First-principles data

Sc6Sb2P [P-62m] by DFT (r2SCAN) -> formation energy -1.00 eV/atom
AgSnZnMnSe4 [C2] by PBEsol+DMFT -> largest lasting moment of a d shell in the paramagnet 4.294 μB, largest instantaneous moment of a d shell 4.356 μB
HfZr3VN5 [I4mm] by r²SCAN+rVV10 (remark: not the ground state) -> density of states within about 0.4 eV of the Fermi level 0.325 states/eV per atom, spin polarisation near the Fermi level 21.56 %, largest spin moment on one atom 1.982 μB
Ba2AuIn4Ge3 [P-4m2], point defect Hg(In) (site 3 of 3), x_Hg = 25% by vdW-DF3-opt2 -> density of states within about 0.4 eV of the Fermi level 0.435 states/eV per atom
K2MgCl2I2 [I4/mmm], Te substituting for Cl, 1 in 10 by RS-DDH (remark: doubtful) -> calculated widest gap near the Fermi level 2.882 eV
CoPt4 [C2/m], Ag substituting for Pt, 1 in 24 by DFT (r2SCAN) -> substitution energy 0.44 eV
HfTi3Pt6 [Amm2] by DFT-PBEsol -> volume 15.9 Å³/atom
Mg14ZnGa [P-6m2], point defect V(Mg)× (next to 10 Mg and 2 Zn), 48-atom simulation cell by hybrid DFT (HSE06) (remark: doubtful) -> density of states within about 0.4 eV of the Fermi level 0.309 states/eV per atom
CaPdPtGe2 [P4/nmm], (100) facet, 4.3 Å thick film by DFT (LDA) -> work function 3.86 eV
CaMg14Hf [P-6m2], point defect Li(Mg) (next to 2 Ca and 10 Mg), substitution level 1/28 by DFT-PBEsol -> density of states within about 0.4 eV of the Fermi level 0.560 states/eV per atom
Ag3AuSe2 [R32], point defect Zn(Au), substitution level 1/4 by DFT-PBEsol -> substitution energy 0.16 eV
Au3Ag8, (100)-oriented film, parent-cubic {510} orientation, with a thickness of about 9 Å by DFT-PBEsol -> density of states within about 0.2 eV of the Fermi level 0.292 states/eV per atom